Calculated properties

Compound & Case & Theory & Remark & Hf 4f7/2 BE (vs. E$_{vac}$ of the adsorbate-free surface, one-point calibration to experiment) [eV] \\
\hline
HfO$_2$($\bar{1}$11) (monoclinic, hydroxylated, 2.3 terminal OH nm⁻² + 2.3 bridging OH nm⁻²) & surface Hf atom (bonded to 6 O, and to F of the adsorbate; 1.6 Å below the adsorbate-free surface's top heavy atom) beside intact adsorbed SiMe3F, θ = 0.76 nm⁻² & HSE06 ΔSCF on r²SCAN+rVV10 geometries & its lab check passed, but had no case like this; its calibration, in a metal, may not carry over; at best metastable, as a reacted form is lower; less sure for a transition metal in a compound & 21.70 \\